Calculated properties

amorphous Ga_1Sn_2Zn_4O_x | HSE06 (remark: a learned potential made the glass; not checked against measurements) | mean electron effective mass 0.269 m_e